Calculated properties

Q: What does PBEsol on HSE06 geometries give for N on O's site next to a vacancy of In in bixbyite In2O3 in Ia-3 (charge +1, spin 1/2, on the In site with 6 O at a mean 2.19 Å, about C1 symmetry, nucleus: In with 6 O at 2.14 to 2.25 Å, 3.0 Å from the atom with the most spin) (remark: this charge is never the stable one)?
A: The indium-115 quadrupole coupling constant eQV_zz/h is 151 MHz and the site spin magnetisation (Voronoi-cell integration) is 0.009 electrons.